Computed values

At the GFN1-xTB (tight binding) level, WMo<sub>2</sub>NbSe<sub>8</sub> [Pmm2, No. 25] shows a density of states within about 0.4 eV of the Fermi level of 0.386 states/eV per atom and an energy of mixing from NbW3Se8 and NbMo3Se8 in the Pmm2 structure of -9.203 meV/atom.
According to GGA-PBEsol, YF<sub>3</sub> [P-3m1, No. 164] has a lattice constant a of 3.917 Å, a lattice constant c of 4.327 Å, a density of 4.213 g/cm³, a mean distance to the nearest neighbour of 2.236 Å and a shortest distance between two atoms of 2.163 Å. In experiments on YF3 (orthorhombic YF3 type, Pnma), the density is 5.069 g/cm³ (X-ray density, X-ray diffraction).